DFT results

| compound | symmetry | functional | remark | magnetic moment [Bohr magnetons per atom] |
|---|---|---|---|---|
| D0a Ni3Ta | - | r2SCAN+rVV10 | - | 0.0 |
| Mg17InAl11 | Cm | r²SCAN | - | 0.0 |
| NiCo2 | I4/mmm | r²SCAN | - | 1.5 |
| Fe5Ge | P-3m1 | r2SCAN+rVV10 | - | 2.1 |
| Ir3Li5 | Fmmm | r²SCAN | - | 0.0 |
| Al3AuMg3Ge2 | P-62m | r²SCAN | - | 0.0 |
| MoCrSr2O6 | Fm-3m | r²SCAN | - | 0.2 |
| InPt7Ge2 | I4/mmm | r²SCAN | - | 0.0 |
| TaZrP | Pnma | r²SCAN | - | 0.0 |
| ordered Mg0.25Cd0.75Te | P-43m | r²SCAN | - | 0.0 |
| perovskite NaSbO3 | Pnma | HSE06 | - | 0.0 |
| BeHgSe2 | I-42d | r2SCAN+rVV10 | - | 0.0 |
| HoAG (Al5Ho3O12) | - | HSE06 | 4f moments left out | 0.0 |
| YCa3 | P4/nmm | r2SCAN+rVV10 | the magnetic order is undecided | 0.1 |
| K2SO4 | Pnma | HSE06 | - | 0.0 |
| Cu2NiMnO4 | P2/m | r2SCAN+U | - | 0.0 |